Computed values

Within MACE-MPA-0 (machine-learned potential), SrAl2HfO6 (R3) is found to have a shear modulus (Hill average) of 87.00 GPa, a Young's modulus (Hill average) of 219.6 GPa, an elastic constant C11 of 331.8 GPa, an elastic constant C12 of 124.5 GPa, an elastic constant C13 of 64.87 GPa and an elastic constant C33 of 244.0 GPa.

Within PET-OMat-S (machine-learned potential), PtTi6As2 (P-62m) is found to have a shear modulus (Hill average) of 55.73 GPa, a Young's modulus (Hill average) of 147.2 GPa, an elastic constant C11 of 216.2 GPa, an elastic constant C12 of 105.8 GPa, an elastic constant C13 of 106.9 GPa and an elastic constant C33 of 168.2 GPa.

LaAlIn2O6 (R-3) was studied in PBEsol, where its shear modulus (Hill average) equals 61.89 GPa, its Young's modulus (Hill average) equals 160.5 GPa, its elastic constant C11 equals 258.4 GPa, its elastic constant C12 equals 103.6 GPa and its elastic constant C13 equals 68.29 GPa.

In2BiSbSe4 (P2/m) was studied in PBEsol, where its shear modulus (Hill average) equals 23.39 GPa, its Young's modulus (Hill average) equals 59.74 GPa, its Poisson's ratio (Hill average) equals 0.277, its longitudinal speed of sound in a polycrystal equals 3.340 km/s, its transverse speed of sound in a polycrystal equals 1.855 km/s and its elastic Debye temperature equals 205.6 K.

Within PET-OMAD-S (machine-learned potential), CaTlInBr3Cl (Cm) is found to have a shear modulus (Hill average) of 6.41 GPa, a Young's modulus (Hill average) of 16.09 GPa, a highest zone-centre vibration of the computed cell of 231.1 cm⁻¹, an energy of mixing from CaTlInBr4 and CaTlInCl4 in the Cm structure of 6.098 meV/atom, a Poisson's ratio (Hill average) of 0.255 and a longitudinal speed of sound in a polycrystal of 2.058 km/s.

Within SevenNet-l3i5 (machine-learned potential), Au7Ni (Fm-3m) is found to have a shear modulus (Hill average) of 18.28 GPa, a Young's modulus (Hill average) of 52.83 GPa, an elastic constant C11 of 179.9 GPa, an elastic constant C12 of 151.4 GPa, an elastic constant C44 of 21.59 GPa and a Poisson's ratio (Hill average) of 0.445.

Within PET-OMat-S (machine-learned potential), Sr4P2BrI (R-3m) is found to have a shear modulus (Hill average) of 17.17 GPa, a Young's modulus (Hill average) of 42.87 GPa, an elastic constant C11 of 58.81 GPa, an elastic constant C12 of 16.04 GPa, an elastic constant C13 of 16.50 GPa and an elastic constant C33 of 42.36 GPa.

Within PET-MAD-S 1.6 (machine-learned potential), ZrSc2N2 (R-3m) is found to have a shear modulus (Hill average) of 68.87 GPa, a Young's modulus (Hill average) of 173.6 GPa, an elastic constant C11 of 283.1 GPa, an elastic constant C12 of 67.59 GPa, an elastic constant C13 of 41.72 GPa and an elastic constant C33 of 228.2 GPa.

Within PBEsol, GaBaSb (P3m1) is found to have a shear modulus (Hill average) of 21.61 GPa, a Young's modulus (Hill average) of 54.69 GPa, an elastic constant C11 of 71.45 GPa, an elastic constant C12 of 20.70 GPa, an elastic constant C13 of 29.46 GPa and an elastic constant C33 of 49.89 GPa.

Within MACE-MPA-0 (machine-learned potential), PbInO3 (P-31m) is found to have a shear modulus (Hill average) of 23.51 GPa, a Young's modulus (Hill average) of 60.72 GPa, an elastic constant C11 of 120.2 GPa, an elastic constant C12 of 41.73 GPa, an elastic constant C13 of 20.87 GPa and an elastic constant C33 of 61.12 GPa.

Within SevenNet-0 (machine-learned potential), Ca3AsIBr2 (P4/mmm) is found to have a shear modulus (Hill average) of 17.99 GPa, a Young's modulus (Hill average) of 46.40 GPa, an elastic constant C11 of 78.90 GPa, an elastic constant C12 of 12.00 GPa, an elastic constant C13 of 15.76 GPa and an elastic constant C33 of 86.31 GPa.

Bi2ZnCdRb2 (P-6m2) was studied in PBEsol, where its shear modulus (Hill average) equals 13.38 GPa, its Young's modulus (Hill average) equals 33.18 GPa, its elastic constant C11 equals 62.27 GPa, its elastic constant C12 equals 24.96 GPa, its elastic constant C13 equals 6.71 GPa and its elastic constant C33 equals 22.45 GPa.

Pt4Cu3 (R3) was studied in EAM (force field), where its shear modulus (Hill average) equals 53.42 GPa, its Young's modulus (Hill average) equals 147.8 GPa, its elastic constant C11 equals 305.2 GPa, its elastic constant C12 equals 173.8 GPa, its elastic constant C13 equals 153.6 GPa and its elastic constant C33 equals 319.8 GPa.

ZrTi3Ag2Cu2 (I4mm) was studied in EAM (force field) (remark: doubtful: it relaxed to a cell whose proportions differ from the given one's by over 8%), where its shear modulus (Hill average) equals 30.23 GPa, its Young's modulus (Hill average) equals 82.55 GPa, its highest zone-centre vibration of the computed cell equals 259.3 cm⁻¹, its energy of mixing from Ti2AgCu and Zr2AgCu in the P4mm structure equals -14.11 meV/atom, its Poisson's ratio (Hill average) equals 0.365 and its longitudinal speed of sound in a polycrystal equals 4.473 km/s.

Within PBEsol, In2SeMoO8 (Cmmm) is found to have a shear modulus (Hill average) of 71.64 GPa, a Young's modulus (Hill average) of 186.6 GPa, a Poisson's ratio (Hill average) of 0.302, a longitudinal speed of sound in a polycrystal of 6.433 km/s, a transverse speed of sound in a polycrystal of 3.424 km/s and an elastic Debye temperature of 496.7 K.

GaIn6LuN8 (P3m1) was studied in PBEsol, where its shear modulus (Hill average) equals 53.06 GPa, its Young's modulus (Hill average) equals 141.1 GPa, its elastic constant C11 equals 215.9 GPa, its elastic constant C12 equals 105.3 GPa and its elastic constant C13 equals 93.08 GPa.

Ge4SnSi2C (Pm) was studied in MACE-MPA-0 (machine-learned potential) (remark: doubtful: it relaxed to a cell whose proportions differ from the given one's by over 8%), where its shear modulus (Hill average) equals 23.03 GPa, its Young's modulus (Hill average) equals 61.96 GPa, its highest zone-centre vibration of the computed cell equals 466.1 cm⁻¹, its energy of mixing from Ge4Si3C and Ge4Sn3C in the Pm structure equals 30.27 meV/atom, its Poisson's ratio (Hill average) equals 0.345 and its Vickers hardness (empirical estimate) equals 3.478 GPa.

Within PET-OMat-S (machine-learned potential), Zn7MgSi4 (P-43m) is found to have a shear modulus (Hill average) of 20.13 GPa, a Young's modulus (Hill average) of 54.57 GPa, a highest zone-centre vibration of the computed cell of 324.6 cm⁻¹, an energy of mixing from Mg2Si and Zn2Si in the Fm-3m structure of 7.853 meV/atom, a Poisson's ratio (Hill average) of 0.356 and a longitudinal speed of sound in a polycrystal of 4.401 km/s.

Na2Mg2SbAs (P4mm) (1 + 1 superlattice) was studied in PET-OMat-S (machine-learned potential), where its shear modulus (Hill average) equals 17.29 GPa, its Young's modulus (Hill average) equals 43.43 GPa, its highest zone-centre vibration of the computed cell equals 283.7 cm⁻¹, its Poisson's ratio (Hill average) equals 0.256, its longitudinal speed of sound in a polycrystal equals 4.096 km/s and its transverse speed of sound in a polycrystal equals 2.347 km/s.

Cd2Mg2STe3 (Pmm2) was studied in MACE-MPA-0 (machine-learned potential), where its shear modulus (Hill average) equals 13.52 GPa, its Young's modulus (Hill average) equals 36.20 GPa, its Poisson's ratio (Hill average) equals 0.339, its longitudinal speed of sound in a polycrystal equals 3.564 km/s, its transverse speed of sound in a polycrystal equals 1.761 km/s and its elastic Debye temperature equals 183.9 K.

Within PET-OMat-S (machine-learned potential), NiV3Nb2 (R-3m) is found to have a shear modulus (Hill average) of 53.48 GPa, a Young's modulus (Hill average) of 145.1 GPa, an elastic constant C11 of 227.8 GPa, an elastic constant C12 of 126.1 GPa, an elastic constant C13 of 138.8 GPa and an elastic constant C33 of 264.1 GPa.

Within MACE-MPA-0 (machine-learned potential), Al3PtY2 (R-3m) is found to have a shear modulus (Hill average) of 58.18 GPa, a Young's modulus (Hill average) of 144.5 GPa, an elastic constant C11 of 173.4 GPa, an elastic constant C12 of 57.37 GPa, an elastic constant C13 of 55.08 GPa and an elastic constant C33 of 157.4 GPa.

K3Fr2I2Br3 (C2/m) was studied in PET-MAD-S 1.6 (machine-learned potential), where its shear modulus (Hill average) equals 4.33 GPa, its Young's modulus (Hill average) equals 11.23 GPa, its Poisson's ratio (Hill average) equals 0.298, its longitudinal speed of sound in a polycrystal equals 2.009 km/s, its transverse speed of sound in a polycrystal equals 1.078 km/s and its elastic Debye temperature equals 99.21 K.

CsLaPbF6 (P3) was studied in SevenNet-0 (machine-learned potential), where its shear modulus (Hill average) equals 15.97 GPa, its Young's modulus (Hill average) equals 42.11 GPa, its elastic constant C11 equals 59.52 GPa, its elastic constant C12 equals 27.48 GPa, its elastic constant C13 equals 25.52 GPa and its elastic constant C33 equals 72.39 GPa.